When C11b Cr2Al (I4/mmm) (+1% uniaxial strain along [100]) is calculated with PBEsol, the lowest q = 0 optical phonon frequency ν$_{opt}$ (minus sign if imaginary) is 215.8 1/cm.
We ran PET-MAD-S 1.6 (machine-learned potential) on MgTi3C (Pm-3m) and found that its formation enthalpy is -0.40 eV per atom.
We ran PBEsol on rhombohedral Ag1 La1 S1 Se1 (R$\bar{3}$m) and found that its mean atomic volume is 24.3 Å³/atom.
When rhombohedral Ag1 Cd1 Cl6 Na1 Pb1 (R3) is calculated with SOGGA, the conduction-band effective mass is 0.94 m₀.
We ran evGW0@r2SCAN on CuCNSe (R3m) (on the lattice of CuCNS) and found that its calculated bandgap is 3.15 eV.
We ran rev-vdW-DF2 on BaAu2GaGe (I-4m2) (-2.25% biaxial strain in the (110) plane) and found that its density of states within about 0.2 eV of the Fermi energy is 0.462 states/eV per atom, its energy relative to the unstrained structure is 4.735 meV per atom and its mean in-plane normal stress in the tension-positive convention is -1.449 GPa.
When hexagonal Fe1 Ni5 (P$\bar{6}$2m) is calculated with HSE06, the net spin moment is 1.30 μB/atom.
We ran MACE-MPA-0 (machine-learned potential) on Mg5OTe4 (I-4m2) and found that its mean atomic volume is 28.1 Å³/atom.
We ran optB88-vdW on Ag3As (Pmmn) and found that its density of states within about 0.2 eV of the Fermi energy is 0.251 states/eV per atom.
When rhombohedral Cd1 F6 Mo1 (R$\bar{3}$) is calculated with r2SCAN, the net spin moment is 0.25 μB/atom.
We ran PBEsol on MgCdZnS3 (P3m1) and found that its mean atomic volume is 22.1 Å³/atom.
When In4GaP2Sb3 (R3m) (+0.8% biaxial strain in the (0001) plane) is calculated with r2SCAN, the lowest q = 0 optical phonon frequency ν$_{opt}$ (minus sign if imaginary) is 28.41 1/cm.
When monoclinic Co6 Ga4 Mn1 V1 (C2/m) is calculated with SevenNet-0 (machine-learned potential), the formation enthalpy is -0.28 eV per atom.
When tetragonal Ag1 Na2 Nb1 O4 (I$\bar{4}$2m) is calculated with MACE-MPA-0 (machine-learned potential), the C$_{44}$ is 20.38 GPa, the Poisson's ratio (Voigt–Reuss–Hill average) is 0.360, the longitudinal wave speed c$_{L}$ in a polycrystal is 4.140 km s⁻¹, the aggregate shear-wave velocity V$_{S}$ is 1.935 km s⁻¹ and the Debye temperature derived from elastic moduli is 252.9 K.
When chalcopyrite-type CuPN$_{2}$ (ε$_{biax}$ = -2.4% in the (110) plane) is calculated with r2SCAN+D3(BJ), the lowest q = 0 optical phonon frequency ν$_{opt}$ (minus sign if imaginary) is 109.7 1/cm, the direction-averaged optical dielectric constant is 6.053 and the directionally averaged long-wavelength refractive index is 2.460.
When trigonal Al2 Ca1 Cu2 Sc1 (P$\bar{3}$m1) is calculated with PBEsol (remark: without LO-TO splitting), the top zone-centre optical mode is 322 1/cm.